First-principles data

According to PBEsol+D3, NaLiN2O6 (space group R-3, rhombohedral) (remark: doubtful: it includes the strain energy of another functional's geometry) has a mixing energy relative to NaNO3 and LiNO3 in the R-3c structure of -1.316 meV atom⁻¹.